Calculations on MgCd2ZnO4 in P3m1 (-1.5% biaxial strain in the (11-20) plane) with HSE06@PBE yield a theoretical band-gap energy of 1.77 eV.
Calculations on Ge2N2O in Cmc21 with HSEsol yield a theoretical band-gap energy of 4.35 eV.
Calculations on Ru$_6$Ir in P$\bar{3}$m1 (+1.6% (10$\bar{1}$0) biaxial strain) with PBEsol yield a theoretical band-gap energy of 0.00 eV.
Calculations on CuCrAsBr in R3m with RPBE yield a theoretical band-gap energy of 0.43 eV.
Calculations on HfSSe in P2/m (+3% (100) biaxial strain) with PBE+D3(BJ) yield a theoretical band-gap energy of 0.54 eV.
With HSE06, we obtain for HfZrTi2Se8 in Pmm2 a theoretical band-gap energy of 0.00 eV.
In experiments on unstrained InN (wurtzite, P63mc), the band gap is 0.69 eV (298 K). Calculations on wurtzite InN in P6$_3$mc (shear strain of +1.5% between the [11$\bar{2}$0] and [0001] directions) with r²SCAN+D3(BJ) (remark: doubtful: so small a gap may close between the k-points) yield a theoretical band-gap energy of 0.07 eV.
With PBEsol, we obtain for W2Mo5N7 in P-6m2 (+1% biaxial strain in the (0001) plane) a theoretical band-gap energy of 0.00 eV.
Calculations on ordered WS$_{1.25}$Se$_{0.75}$ in Pm (+1% (001) biaxial strain) with GW (G₀W₀@PBE) yield a theoretical band-gap energy of 1.27 eV.
Calculations on CaBaZr2O6 in P4/mmm with WC yield a theoretical band-gap energy of 3.15 eV.
Calculations on SnF2 in Fm-3m with LDA yield a theoretical band-gap energy of 3.01 eV.
With BLYP, we obtain for Pb$_2$TiSnO$_6$ in P4/mmm a theoretical band-gap energy of 2.47 eV.
Calculations on Ba$_2$TiRuO$_6$ in P4/mmm (-2% (001) biaxial strain) with PBEsol yield a theoretical band-gap energy of 0.00 eV.
Calculations on Ta$_2$NbN$_3$ in P$\bar{6}$ with PBEsol+SOC yield a theoretical band-gap energy of 0.00 eV.
Calculations on ordered AlP$_{0.75}$As$_{0.25}$ in P$\bar{4}$m2 (+2.25% (001) biaxial strain) with HSE06@PBE yield a theoretical band-gap energy of 2.03 eV.
With r²SCAN+SOC, we obtain for ordered TiSe$_{0.5}$S$_{0.5}$ in Imm2 (biaxially strained by +1.5% in the (100) plane, cell otherwise fixed) a theoretical band-gap energy of 0.00 eV.